{"compound": "NbRh₂Pt", "space_group": "P4/mmm", "method": "r2SCAN", "a-axis length [Å]": 3.931, "unit cell dimension c [Å]": 3.835}
{"compound": "Ni₂CuAl₄ (010) surface", "space_group": "Amm2", "system": "6.9 Å film", "method": "PBEsol", "surface energy γ [J/m²]": 2.0}